Compound & Symmetry & System & Theory & Remark & Isotropic ²⁷Al hyperfine coupling a [MHz] & Axial ²⁷Al hyperfine coupling b (A∥ = a + 2b) [MHz] \\
\hline
wurtzite AlN & P6_3mc, No. 186 & Ge–S complex (GeAl–SN), charge -1, spin 1/2, about Cs symmetry, nucleus: Al with 4 N at 1.86 to 1.91 Å, 4.79 Å from the atom with the most spin, mean of 3 alike & PBEsol on HSE06 geometries & the isotropic part lacks core polarization & 16.9 & 0.84 \\
α-Al2O3 & R-3c & Zn on Al's site next to Zr on Al's site, charge -1, spin 1/2, about C1 symmetry, nucleus: Al with 6 O at 1.81 to 2.00 Å, 3.29 Å from the atom with the most spin & DD-PBE0 on HSE06 geometries & the isotropic part lacks core polarization & 15.2 & 0.79 \\